At the r2SCAN level, Pb$_{2}$MnO$_{3}$ (space group P$\bar{3}$m1) (on the lattice of Ba2MnO3) shows a mean nearest-neighbour distance of 2.537 angstrom and an average distance from the Pb site to its 6 nearest neighbors of 2.676 angstrom.
According to HSE06, Mg6Te5Se (space group C2/m) (+3.6% shear strain between [001] and [010]) has a mean nearest-neighbour distance of 2.843 angstrom, a d$_{min}$(Te–first shell) of 2.884 angstrom and a longest Te–neighbour distance in the first coordination sphere of 3.082 angstrom.
According to r2SCAN, Pb$_{2}$Zn$_{3}$SeTe$_{4}$ (space group Immm) (on the lattice of Pb2Cd3SeTe4) has a mean nearest-neighbour distance of 2.873 angstrom and an average distance from the Zn site to its 6 nearest neighbors of 3.068 angstrom.
At the r2SCAN level, epsilon-Cu$_{3}$Sn (space group Pmmn) (+2.4% uniaxial strain along [010], other dimensions held) shows a mean nearest-neighbour distance of 2.627 angstrom, a d$_{min}$(Cu–first shell) of 2.595 angstrom and a longest Cu–neighbour distance in the first coordination sphere of 2.998 angstrom.
At the r2SCAN level, B19 TiPt (space group Pmma) (+4.5% uniaxial strain along [010], other dimensions held) shows a mean nearest-neighbour distance of 2.758 angstrom, a d$_{min}$(Pt–first shell) of 2.758 angstrom and a longest Pt–neighbour distance in the first coordination sphere of 2.945 angstrom.
According to r2SCAN, Cs2GeCl2At2 (space group I4/mmm) (on the lattice of Cs2SnCl2At2) has a mean nearest-neighbour distance of 3.144 angstrom and an average distance from the Ge site to its 4 nearest neighbors of 2.823 angstrom.
According to PBEsol, Mg$_{2}$MnN$_{3}$ (space group P$\bar{1}$) (-3% uniaxial strain along [001], other dimensions held) has a mean nearest-neighbour distance of 1.832 angstrom, a d$_{min}$(N–first shell) of 1.676 angstrom and a longest N–neighbour distance in the first coordination sphere of 1.805 angstrom.
At the PBEsol level, VCu$_{2}$ (space group Cmcm) (on the lattice of VAu2) shows a mean nearest-neighbour distance of 2.777 angstrom and an average distance from the Cu site to its 10 nearest neighbors of 2.819 angstrom.
At the PBEsol level, KVO2 (space group C2/m) (on the lattice of KCrO2) shows a mean nearest-neighbour distance of 2.171 angstrom and an average distance from the V site to its 6 nearest neighbors of 2.038 angstrom.
According to r2SCAN, Lu3ScHfN4 (space group Cm) (+1.5% shear strain between [010] and [100]) has a mean nearest-neighbour distance of 2.228 angstrom, a d$_{min}$(Sc–first shell) of 2.181 angstrom and a longest Sc–neighbour distance in the first coordination sphere of 2.430 angstrom.
At the r2SCAN level, CuLi$_{8}$ (space group I4/mmm) (remark: doubtful) shows a mean nearest-neighbour distance of 2.763 angstrom, a cell length a of 8.752 angstrom, a cell length c of 4.148 angstrom and an average distance from the Cu site to its 12 nearest neighbors of 2.817 angstrom.
At the PBEsol level, Fe4B3 (space group C2/c) (+3% shear strain between [001] and [010]) shows a mean nearest-neighbour distance of 1.948 angstrom, a d$_{min}$(B–first shell) of 1.802 angstrom and a longest B–neighbour distance in the first coordination sphere of 2.365 angstrom.
According to PBEsol, HfFe$_{6}$Ge$_{6}$ (space group P6/mmm) (-2.4% biaxial strain in the (10-10) plane, other dimensions held) has a mean nearest-neighbour distance of 2.425 angstrom, a d$_{min}$(Ge–first shell) of 2.391 angstrom and a longest Ge–neighbour distance in the first coordination sphere of 2.653 angstrom.
At the r2SCAN level, Pb$_{4}$HgTe$_{5}$ (space group I4/mmm) (+2% biaxial strain in the (001) plane, other dimensions held) shows a mean nearest-neighbour distance of 3.128 angstrom, a d$_{min}$(Pb–first shell) of 3.113 angstrom and a longest Pb–neighbour distance in the first coordination sphere of 3.369 angstrom.
At the r2SCAN level, Pt10CdIn (space group Cmmm) (+1.6% biaxial strain in the (001) plane, other dimensions held) shows a mean nearest-neighbour distance of 2.811 angstrom, a d$_{min}$(In–first shell) of 2.832 angstrom and a longest In–neighbour distance in the first coordination sphere of 2.875 angstrom.
According to r²SCAN+D3(BJ), As$_{2}$S$_{7}$ (space group P$\bar{1}$) (on the lattice of P2S7) has a mean nearest-neighbour distance of 2.091 angstrom and an average distance from the As site to its 4 nearest neighbors of 2.205 angstrom.
At the r2SCAN level, PtNi$_{3}$Si$_{4}$ (space group Cmc2$_{1}$) (+1.5% shear strain between [100] and [010]) shows a mean nearest-neighbour distance of 2.301 angstrom, a d$_{min}$(Pt–first shell) of 2.372 angstrom and a longest Pt–neighbour distance in the first coordination sphere of 2.806 angstrom.
According to r2SCAN, FeCo4Pt (space group P6/mmm) (+3% shear strain between [0001] and [11-20]) has a mean nearest-neighbour distance of 2.399 angstrom, a d$_{min}$(Fe–first shell) of 2.525 angstrom and a longest Fe–neighbour distance in the first coordination sphere of 2.675 angstrom.
According to r2SCAN, Rb4RuO4 (space group C2/m) (on the lattice of Cs4RuO4) has a mean nearest-neighbour distance of 2.322 angstrom and a mean first-shell distance at the Rb site of 3.003 angstrom.
According to r²SCAN+D3(BJ), Bi$_{2}$SbTe$_{3}$ (space group P$\bar{3}$m1) (-4.5% uniaxial strain along [0001], other dimensions held) has a mean nearest-neighbour distance of 3.058 angstrom, a d$_{min}$(Te–first shell) of 3.045 angstrom and a longest Te–neighbour distance in the first coordination sphere of 3.226 angstrom.
According to r2SCAN, ZrPd$_{5}$Ga (space group P4/mmm) (+2% uniaxial strain along [001], other dimensions held) has a mean nearest-neighbour distance of 2.625 angstrom, a d$_{min}$(Ga–first shell) of 2.540 angstrom and a longest Ga–neighbour distance in the first coordination sphere of 2.540 angstrom.
According to r2SCAN, ZrTi2SnS8 (space group C2/m) (+3% shear strain between [010] and [001]) has a mean nearest-neighbour distance of 2.464 angstrom, a d$_{min}$(S–first shell) of 2.440 angstrom and a longest S–neighbour distance in the first coordination sphere of 2.584 angstrom.
At the HSE06 level, ilmenite CdSnO3 (space group R-3) (+2.4% uniaxial strain along [1-100], other dimensions held) shows a mean nearest-neighbour distance of 2.094 angstrom, a d$_{min}$(Cd–first shell) of 2.233 angstrom and a longest Cd–neighbour distance in the first coordination sphere of 2.535 angstrom.
At the HSE06 level, Mg$_{3}$Pb$_{4}$S$_{7}$ (space group R$\bar{3}$m) (+2.25% shear strain between [1-100] and [0001]) shows a mean nearest-neighbour distance of 2.788 angstrom, a d$_{min}$(Pb–first shell) of 2.911 angstrom and a longest Pb–neighbour distance in the first coordination sphere of 2.976 angstrom.